Calculated properties

* Nb4AlC2 [Cmcm, no. 63]: OFR2 mean density of states in a window of roughly ±0.4 eV centred on E_F 0.430 states/eV per atom
* ZrRuAl [Cmcm], neutral Ru-on-Al antisite, 36-atom cell: r2SCAN+D3(BJ)-ATM mean density of states in a window of roughly ±0.4 eV centred on E_F 0.596 states/eV per atom
* Mg6ZnGa [I4/mmm], Tl substituting for Ga, 1 in 5: DFT (r2SCAN) (remark: doubtful) mean density of states in a window of roughly ±0.4 eV centred on E_F 0.350 states/eV per atom
* WTi3O8 [Immm]: DFT (PBEsol) mean density of states in a window of roughly ±0.4 eV centred on E_F 0.518 states/eV per atom, spin polarization near the Fermi level 12.95 %, highest spin magnetic moment among all atomic sites 0.200 μB
* Pd2AgCuIn [R3m, no. 160], point defect Bi_{Ag}, 1 of 7 replaced: BEEF-vdW mean density of states in a window of roughly ±0.4 eV centred on E_F 0.480 states/eV per atom
* Mg3Zr2Ga3 [Pmmm, no. 47], point defect Ag_{Mg} (site 1 of 3), 1 of 12 replaced: DFT (r2SCAN) mean density of states in a window of roughly ±0.4 eV centred on E_F 0.326 states/eV per atom
* CdI2-type palladium ditelluride, point defect Pt_{Pd}, 1 of 9 replaced: DFT (PBEsol) mean density of states in a window of roughly ±0.4 eV centred on E_F 0.432 states/eV per atom
* Ca2FeO3Br [P4/nmm]: r2SCAN+rVV10 (remark: not the ground state) mean density of states in a window of roughly ±0.4 eV centred on E_F 0.140 states/eV per atom, highest spin magnetic moment among all atomic sites 3.753 μB
* Ru2IrCuAl4 [P4/mmm, no. 123], point defect Ir_{Ru}⁰ (site 1 of 2), 32-site supercell: DFT (r2SCAN) mean density of states in a window of roughly ±0.4 eV centred on E_F 0.258 states/eV per atom
* Hf6C5O [C2/m, no. 12], point defect V_{C}⁰ (site 2 of 3), 36-site supercell: DFT (PBEsol) mean density of states in a window of roughly ±0.4 eV centred on E_F 0.209 states/eV per atom
* Ti7CN6 [C2/m, no. 12], point defect V_{Ti}⁰ (site 4 of 4), 42-site supercell: DFT (LDA) mean density of states in a window of roughly ±0.4 eV centred on E_F 0.339 states/eV per atom
* Ta2CrS5Se [Cm, no. 8], point defect Bi_{Se}, 1 of 4 replaced: HSE06+D3(BJ) mean density of states in a window of roughly ±0.4 eV centred on E_F 0.176 states/eV per atom, net magnetic moment of the simulation cell (spin only) 7 μB, highest spin magnetic moment among all atomic sites 2.752 μB
* indium bismuthide [I4/m, no. 87]: hybrid DFT (HSE06) mean density of states in a window of roughly ±0.4 eV centred on E_F 0.463 states/eV per atom
* La2Pd4Zn3In [P-4m2, no. 115], point defect La_{Pd}⁰ (site 1 of 3), 30-site supercell: r2SCAN+SOC mean density of states in a window of roughly ±0.4 eV centred on E_F 0.615 states/eV per atom
* Mg9AgIn2 [P4/mmm, no. 123], point defect V_{Ag}⁰, 48-site supercell: DFT (r2SCAN) mean density of states in a window of roughly ±0.4 eV centred on E_F 0.387 states/eV per atom
* Ni2In3 [P-3m1, no. 164], point defect Au_{Ni}, 1 of 12 replaced: SG4 mean density of states in a window of roughly ±0.4 eV centred on E_F 0.331 states/eV per atom
* BaCu2Ge [C2/m, no. 12]: r2SCAN+SOC mean density of states in a window of roughly ±0.4 eV centred on E_F 0.386 states/eV per atom
* Y3Ru2Al9 [Immm, no. 71], point defect Al_{Y}⁰ (17-fold site), 28-site supercell: MS1 (remark: doubtful: the average over energy may be far from the value at the Fermi level itself, and can even change the other way) mean density of states in a window of roughly ±0.4 eV centred on E_F 0.373 states/eV per atom
* Hf3STe5 [P3m1, no. 156], point defect Sb_{Te} (site 5 of 5), 1 of 20 replaced: r2SCAN+D3(BJ) mean density of states in a window of roughly ±0.4 eV centred on E_F 0.206 states/eV per atom
* CaNiRuGe2 [I-4m2, no. 119]: optPBE-vdW mean density of states in a window of roughly ±0.4 eV centred on E_F 0.447 states/eV per atom
* V2MoFe [P4/mmm, no. 123], point defect Mo_{V}⁰, 32-site supercell: hybrid DFT (HSE06) mean density of states in a window of roughly ±0.4 eV centred on E_F 0.412 states/eV per atom
* Sn5Se7 [C2/m], Bi substituting for Sn (site 3 of 3), 20% Bi: DFT (LDA) mean density of states in a window of roughly ±0.4 eV centred on E_F 0.333 states/eV per atom
* FePtNi [P4mm, no. 99], point defect V_{Pt}⁰ (next to 5 Fe and 8 Pt), 24-site supercell: DFT (r2SCAN) mean density of states in a window of roughly ±0.4 eV centred on E_F 0.940 states/eV per atom, spin polarization near the Fermi level -61.59 %, net magnetic moment of the simulation cell (spin only) 31.98 μB, highest spin magnetic moment among all atomic sites 3.186 μB
* V2Al3 [C2/m, no. 12]: DFT (r2SCAN) mean density of states in a window of roughly ±0.4 eV centred on E_F 0.412 states/eV per atom